Compound	Symmetry	Method	Result	experiment
potassium lithium chromium fluoride (K2LiCrF6)	P4/mmm	HSE06	calculated least direct gap 5.17 eV; density 3.14 g/cm³	-
C17F4	P3m1	r2SCAN+rVV10	density 2.03 g/cm³; cohesive energy 6.88 eV/atom; states at Fermi level 0.004 per eV per atom	-
ZrTa5B6C4	R-3m	r2SCAN	density 11.87 g/cm³; energy above competing phases 299 meV/atom; cohesive energy 7.51 eV/atom; states at Fermi level 0.42 per eV per atom	-
Ba-Mg-Bi compound BaMg2Bi2	P-3m1	r2SCAN	density 5.85 g/cm³; cohesive energy 2.80 eV/atom	density = 5.95 g/cm³ (Al2CaSi2 type, X-ray density)
K4CrAsP2	I4/m	r2SCAN+rVV10	formation energy -0.46 eV/atom	-
K2CO3	P21/c	r2SCANh	calculated band gap 5.46 eV	-
Ba2NiTeO6	Fm-3m	HSE06	calculated least direct gap 3.33 eV	-
GdNiZnGa2Al	Cmcm	r2SCAN+rVV10	volume 16.5 Å³/atom	-
SrCaNCl	Imma	r2SCAN+rVV10	volume 20.6 Å³/atom	-
K6Ni7F21	R-3	r2SCAN+U	volume 12.9 Å³/atom	-
LuSbTe	P4/nmm	r2SCAN+rVV10	volume 27.1 Å³/atom	-
Hf4Sb2H	I4/mmm	r2SCAN	volume 19.0 Å³/atom	-
calcium copper oxide (Ca2CuO3)	Immm	PBE	calculated least direct gap 0.47 eV	-
yttrium nickel manganese oxide (YNiMn2O6)	Immm	r2SCAN+U	volume 10.2 Å³/atom	-
CsUTaO6	Imma	r2SCAN	calculated least direct gap 2.05 eV	-
Ti5Se4S2Cl8	P3	HSE06	calculated least direct gap 0.78 eV	-